Q: What does PET-MAD-S 1.6+D3(BJ) (machine-learned potential) give for a neutral Cu interstitial in CdZnTe2 (P1) (32-atom cell, from the pure elements)?
A: The defect formation energy is 1.40 eV.